Computed values

[SG4] RhNiSi₂ (No. 99): density of states N(E) averaged over approximately E_F ± 0.4 eV = 0.394 states/eV per atom
[GAM] MgCd₄Se₅, (010)-cut slab, about 9 Å thick ({110} on the underlying cubic axes), with Te for the outermost Se: ionization energy = 5.20 eV
[r²SCAN] Zr₈CN₇ (No. 123): unit cell dimension a = 4.601 Å, lattice parameter c = 9.211 Å
[rVV10] NiHfP2 (P4/nmm), neutral C interstitial, 32-atom cell (remark: doubtful: the average over energy may be far from the value at the Fermi level itself, and can even change the other way): density of states N(E) averaged over approximately E_F ± 0.4 eV = 0.407 states/eV per atom
[PBEsol] Sr₆IrRh (No. 38), neutral vacancy on the strontium sublattice (site 4 of 4), 24-atom cell, from the pure elements: formation energy = 1.44 eV
[PBEsol] Ni₃Cu₅In₄ (No. 164): lowest optical-branch frequency at the BZ center (negative for an imaginary mode) = 27.13 cm^-1
[PET-MAD-S 1.6 (machine-learned potential)] HfMoSi₄ (No. 123): bulk elastic modulus = 153 GPa
[HSE06] Ca₂Pd₃ (No. 127): theoretical bandgap energy = 0.00 eV
[LDA] CsKCdSn (Amm2), neutral K vacancy, 32-atom cell (remark: doubtful: the moment doesn't fit the electron count, so bands are partly filled on this k-mesh): net μ_spin per cell = 0.728 Bohr magnetons, max. atomic spin moment m_s = 0.145 Bohr magnetons
[r²SCAN] HfTi₂Ge₂ (No. 127), (100)-oriented surface, 10.4 Å film: density of states N(E) averaged over approximately E_F ± 0.2 eV = 0.871 states/eV per atom
[r2SCAN+SOC] WC-type HfS (P-6m2), (11-20) surface, 6.7 Å film: theoretical bandgap energy = 0.00 eV
[r²SCAN] MoVS₄ (No. 8), free-standing 2D crystal, 2 layers: theoretical bandgap energy = 0.00 eV
[PBEsol] Sr3PtPd8 (C2/m), neutral Sr interstitial, 36-atom cell, from the pure elements: formation energy = 1.75 eV
[LDA] Sc₂ZrZn (No. 123), neutral scandium-on-zirconium antisite defect, 32-atom cell, from the pure elements (remark: doubtful: it includes the strain energy of another functional's geometry): formation energy = 0.05 eV
[PBEsol] Al₄GaP₃As₂ (No. 8), (010)-oriented surface, 7.8 Å film: ionization energy = 5.53 eV
[LDA] RbFeS2 (C2/c), (001) surface, 7.2 Å film: work function φ = 4.67 eV
[r²SCAN] GdAgSi (No. 189): atomic volume = 20.4 Å³ per atom
[HSE06] β-PtO₂, (100)-oriented surface, 13.4 Å film: CBM depth below vacuum = 7.03 eV
[PBEsol] Pd3Cu5 (Cmmm): atomic volume = 12.7 Å³ per atom
[HSE06] CoPtCu₄ (No. 164), (112̄0)-oriented surface, 7.8 Å film: density of states N(E) averaged over approximately E_F ± 0.2 eV = 0.307 states/eV per atom, spin polarization near the Fermi level = -7.16 %, max. atomic spin moment m_s = 2.049 Bohr magnetons
[PBEsol] ScIn₂N₃ (No. 164), titanium at the scandium position, 1 in 4 (remark: doubtful: the moment doesn't fit the electron count, so bands are partly filled on this k-mesh): net μ_spin per cell = 0.833 Bohr magnetons, max. atomic spin moment m_s = 0.467 Bohr magnetons
[r2SCAN+SOC] BaPd2Au (R-3m), (10-10) surface, 8.0 Å film: surface energy per unit area = 1.11 J m⁻²
[GW (G0W0@r2SCAN)] SrCaSi (No. 216): theoretical lowest direct bandgap = 1.063 eV
[PBEsol] HfCrRuAl (No. 216), (110)-oriented surface, 6.6 Å film: work function φ = 4.45 eV